Task: estimate the r2SCAN result for Hf4WSe6Te4 (P3m1, #156).
Answer: density of states within about 0.4 eV of the Fermi energy 0.275 states/eV per atom

Task: estimate the MS1 result for C12H8N2Te4 (P-1, #2) (at a pressure of 0.5 GPa).
Answer: density of states within about 0.4 eV of the Fermi energy 0.080 states/eV per atom

Task: estimate the r2SCAN+SOC result for YSiGe (P63/mmc).
Answer: density of states within about 0.4 eV of the Fermi energy 0.507 states/eV per atom and E − E(P6/mmm ordering) 6.162 meV/atom

Q: What does r2SCAN give for Ca2Sc3Se6 (C2/m, #12) (in the unit cell of Ca2Sc3S6)?
A: The density of states within about 0.4 eV of the Fermi energy is 0.267 states/eV per atom, the VRH shear modulus G is 50.49 GPa, the E_Hill is 128.0 GPa, the VRH Poisson's ratio is 0.267, the aggregate compressional wave velocity VP is 5.727 km/s and the polycrystalline transverse sound velocity is 3.227 km/s.

Q: What does r2SCAN-L give for Cu2CdSnS3Se (Cc)?
A: The density of states within about 0.4 eV of the Fermi energy is 0.339 states/eV per atom.

Q: What does mBEEF give for Sr12Ag2MgIn (Cmmm, #65)?
A: The density of states within about 0.4 eV of the Fermi energy is 0.949 states/eV per atom.

Task: estimate the HSE06 result for CGe13Si2 (P3m1) (+2% biaxial strain in the (0001) plane, other dimensions held).
Answer: density of states within about 0.4 eV of the Fermi energy 0.043 states/eV per atom

Q: What does PBEsol give for Ca3Sc2O7 (I4/mmm, #139) (in the unit cell of Ba3Sc2O7) (remark: doubtful: the average over energy may be far from the value at the Fermi level itself, and can even change the other way)?
A: The density of states within about 0.4 eV of the Fermi energy is 0.940 states/eV per atom.

Task: estimate the LDA result for InSnBi (P-43m) (on the lattice of AuSnBi) (remark: doubtful).
Answer: density of states within about 0.4 eV of the Fermi energy 0.503 states/eV per atom

Q: What does HISS give for MnCuCo4Sn2 (P4/mmm, #123) (+1.5% (001) biaxial strain, out-of-plane dimension fixed) (remark: doubtful: it relaxed to a cell whose proportions differ from the given one's by over 8%)?
A: The density of states within about 0.4 eV of the Fermi energy is 0.286 states/eV per atom, the spin polarization P close to the Fermi level is -32.26 %, the maximum local spin moment is 4.329 μB, the strain energy is 6.614 meV/atom and the ⟨σ∥⟩ (tension positive) is 1.564 GPa.

Task: estimate the HSE06 result for LaSi3 (Pm-3m, #221).
Answer: density of states within about 0.4 eV of the Fermi energy 0.421 states/eV per atom

Q: What does r2SCAN give for La2Cu3Sn6 (I4mm, #107)?
A: The density of states within about 0.4 eV of the Fermi energy is 0.370 states/eV per atom.